Calculated properties

an O vacancy defect near the interface of an amorphous Al2O3 film with a β-Ga2O3(-201) substrate (site in the amorphous Al2O3 film, 1.0 Å off interface 2, CN = 3 (Al)) was studied in r²SCAN (remark: one site in one model; shallow levels aren't counted; a lower structure may be missing), where its stable charge across the gap of β-Ga2O3 equals 2 e.